Calculated properties

With optB88-vdW//r²SCAN+rVV10, we obtain for the reaction acetone → C3H6O* (in which its C bonds to the surface's N) on pristine (100) surface of TiN (1.16 nm² surface unit cell) (remark: r2SCAN+rVV10 missed its lab check on barriers) an activation barrier from the adsorbed state of 0.70 eV and a ΔE_TS (vs. separated reactants) of -0.45 eV.
With B2GP-PLYP-D3(BJ)//ωB97X-D3(BJ), we obtain for the gas-phase ion-pair formation e⁻ + B(OiPr)3 → B(OiPr)2⁺ + OiPr⁻ + e⁻ (remark: not checked against measurements) a 0 K thermochemical threshold energy of 9.48 eV.
Calculations on a Zn vacancy with added 2 H near the interface of amorphous HfO₂ on amorphous InGaZn₄O₇ (d_int = 2.2 Å (in a-InGaZn₄O₇, from interface #1)) with HISS (remark: one site in one model; a metastable level in HSE06; the passivant doesn't stay bonded at the defect; the defect moves or rebonds away from this site; includes a wider rearrangement of the stack; the same calculation in HSE06 missed its lab check) yield a (+3/+2) charge transition level above the VBM of amorphous InGaZn₄O₇ of 2.02 eV and a (+2/0) charge transition level above the VBM of amorphous InGaZn₄O₇ of 1.98 eV.
With transition-state theory on ωB97M(2)//PBE0-D3(BJ), we obtain for the gas-phase reaction BCl2(OEt) → BCl2(OH) + C2H4 (remark: not checked against measurements) a lg(k∞/s⁻¹) at T = 200 °C of -14.5, a lg(k∞/s⁻¹) at T = 300 °C of -9.6 and a lg(k∞/s⁻¹) at T = 400 °C of -6.1.